DFT results

r2SCAN+rVV10 shifted to the HSE06 gap gives triclinic C26H24N6O8 (P-1, triclinic) a n(589 nm) for E ⊥ bc of 1.75, an index of refraction at 589 nm along a principal axis tilted 23° from b of 1.87 and a n at 589 nm along the indicatrix axis 30° from the crystallographic c axis of 2.03.
r2SCAN+U gives Rb2Co3AcF12 (R-3) an avg. Bader vol. (Rb) of 27.1 Å³, an avg. Bader vol. (Co) of 8.4 Å³, an avg. Bader vol. (Ac) of 19.9 Å³ and an avg. Bader vol. (F) of 14.8 Å³.